Si2GeN4 (space group P21/m), +2.4% shear strain between [100] and [010]
functional: PET-OMat-S+D3(BJ) (machine-learned potential)
energy relative to the unstrained cell: 1.580 meV/atom
shear stress: 1.895 GPa

CdInAlO4 (space group R3m), +1.6% biaxial strain in the (11-20) plane
functional: DFT (PBEsol)
energy relative to the unstrained cell: 4.545 meV/atom
mean in-plane stress, positive in tension: 3.912 GPa

cubic LaAlO3 (space group Pm-3m, no. 221), under uniaxial strain of +3% in the [110] direction, other dimensions fixed
functional: CHGNet 0.3.0+D3(BJ) (machine-learned potential)
energy relative to the unstrained cell: 9.597 meV/atom
uniaxial stress, positive in tension: 9.403 GPa

MgZn2O3 (space group P-3m1, no. 164), +4.5% biaxial strain parallel to (0001)
functional: PBE+D3(BJ)
energy relative to the unstrained cell: 36.59 meV/atom
mean in-plane stress, positive in tension: 12.68 GPa

Sc2InGa2N5 (space group R-3m), +2.25% biaxial strain in the (0001) plane
functional: DFT (PBE)
energy relative to the unstrained cell: 14.86 meV/atom
mean in-plane stress, positive in tension: 9.274 GPa

SnGeSi4N8 (space group Pm, no. 6), +0.5% biaxial strain parallel to (001)
functional: DFT (PBE)
energy relative to the unstrained cell: 0.599 meV/atom
mean in-plane stress, positive in tension: 1.697 GPa

orthorhombic tridymite (SiO2) (space group C222_1, no. 20), +2% (001) biaxial strain, out-of-plane dimension fixed
functional: PET-MAD-S 1.6 (machine-learned potential)
energy relative to the unstrained cell: 2.240 meV/atom
mean in-plane stress, positive in tension: 1.321 GPa

SnGe5N8 (space group R-3m, no. 166), -2.4% (11-20) biaxial strain, out-of-plane dimension fixed
functional: r2SCAN meta-GGA
energy relative to the unstrained cell: 25.10 meV/atom
mean in-plane stress, positive in tension: -16.04 GPa

In5PAs4 (space group I-4m2), +3% uniaxial strain along [110], other dimensions held
functional: r2SCAN meta-GGA
energy relative to the unstrained cell: 6.517 meV/atom
uniaxial stress, positive in tension: 2.485 GPa

GeSi3 (space group P3m1), -2% biaxial strain in the (10-10) plane
functional: Tersoff (force field)
energy relative to the unstrained cell: 10.05 meV/atom
mean in-plane stress, positive in tension: -3.974 GPa

W7Mo (space group P-4m2, no. 115), +1% strain applied along the [110] axis
functional: EAM (force field)
energy relative to the unstrained cell: 1.659 meV/atom
uniaxial stress, positive in tension: 3.218 GPa

Co3GeSi2 (space group Cmmm, no. 65), +2% (010) biaxial strain, out-of-plane dimension fixed
functional: PET-OMat-S (machine-learned potential)
energy relative to the unstrained cell: 10.45 meV/atom
mean in-plane stress, positive in tension: 7.024 GPa